tetradymite-type Sb2SeTe2 (R-3m) | LDA (remark: doubtful: it includes the strain energy of another functional's geometry) | ΔHf -0.2 eV per atom
NbOSe (P63mc) | PBE+D3(BJ) | ΔHf -1.5 eV per atom
cuprous oxide (Pn-3m) | MACE-MPA-0 (machine-learned potential) | ΔHf -0.5 eV per atom; vs expt.: formation enthalpy -168.6 kJ/mol (cuprite, 298 K)
GaSc2AlO6 (R3) | PBE | ΔHf -2.9 eV per atom
Hf2Ti3MoN6 (Cm) | PBEsol+SOC (remark: doubtful: it includes the strain energy of another functional's geometry) | ΔHf -1.6 eV per atom
SnGeSi4 (Cm) | WC (remark: doubtful: it includes the strain energy of another functional's geometry) | ΔHf 0.1 eV per atom
Mg4SSe3 (P-6m2) | LDA (remark: doubtful: it includes the strain energy of another functional's geometry) | ΔHf -1.3 eV per atom
ScInN2 (C2/m) | PBEsol | ΔHf -0.9 eV per atom
Hf2VC3 (P2/m) | PBE | ΔHf -0.7 eV per atom
Pb3C2Ge (P3m1) | PET-OMat-S (machine-learned potential) | ΔHf 1.2 eV per atom
MoGeSi (Cmcm) | MACE-MPA-0 (machine-learned potential) | ΔHf -0.3 eV per atom
HZO (Pmmn) | SevenNet-0 (machine-learned potential) | ΔHf -3.4 eV per atom
Hf3Ti3N4O6 (Amm2) | r2SCAN | ΔHf -2.7 eV per atom
SnPtS4 (C2/m), freestanding sheet, 1 layer | PBE (remark: doubtful: it includes the strain energy of another functional's geometry) | ΔHf -0.4 eV per atom
TiGeO4 (Cmmm) | WC (remark: doubtful: it includes the strain energy of another functional's geometry) | ΔHf -2.4 eV per atom
TiSnSe4 (P2/m) | PET-OMat-S (machine-learned potential) (remark: doubtful: it includes the strain energy of another functional's geometry) | ΔHf -0.7 eV per atom